## Ba3 Se1 Te2 (#71)
GGA-PBEsol results
volume: 39.5 Å³/atom